DFT results

We ran r2SCAN on Re substituting for Mo in Nb3Mo3AgAl [R3] (8.33% Re) and found that its unit-cell edge length a is 7.211 Å, its lattice parameter c is 8.778 Å, its mean dopant-site bond length (CN = 14) is 2.941 Å and its volumetric strain based on volume per atom is -0.412 %. We ran r2SCAN on CaNi4Sb2 [I4/mcm] and found that its unit-cell edge length a is 7.700 Å, its lattice parameter c is 7.640 Å, its crystal density is 7.600 g cm⁻³, its average nearest-neighbor distance is 2.591 Å and its shortest interatomic distance is 2.509 Å. We ran PBEsol on Si_Ga (5-fold site) in EuCuGa3 [I4mm] (on 1 of 15 sublattice sites) (remark: not the ground state) and found that its unit-cell edge length a is 4.169 Å, its lattice parameter c is 10.39 Å, its mean dopant-site bond length (CN = 5) is 2.539 Å and its volumetric strain based on volume per atom is -0.763 %. When Ir_Pt in L1₂-ordered Pt3Ag (on 1 of 24 sublattice sites) is calculated with r2SCAN, the unit-cell edge length a is 3.965 Å, the mean dopant-site bond length (CN = 12) is 2.785 Å and the volumetric strain based on volume per atom is -0.189 %.